Calculated properties

Ge, gallium-vacancy pair (Ga_Ge–V_Ge), at the measured lattice, charge -2, spin 1/2, about Cs symmetry, nucleus: Ge with 4 Ge at 2.45 to 2.51 Å, 4.47 Å from the atom with the most spin, mean of 2 alike by PBEsol on HSE06 geometries (remark: probably depends on the cell's size; sensitive to the k-mesh; the isotropic part lacks core polarization) → a_iso(⁷³Ge) -3.71 MHz, ⁷³Ge anisotropic hf coupling A_aniso (A∥ = A_iso + 2A_aniso) -0.72 MHz
tetragonal GeO₂, chromium incorporated on the germanium sublattice, charge -1, spin 3/2, about D2h symmetry, nucleus: Ge with 6 O at 1.84 to 1.92 Å, 2.86 Å from the atom with the most spin, mean of 2 alike by DD-PBE0 on HSE06 geometries (remark: the isotropic part lacks core polarization) → a_iso(⁷³Ge) -6.58 MHz, ⁷³Ge anisotropic hf coupling A_aniso (A∥ = A_iso + 2A_aniso) -0.17 MHz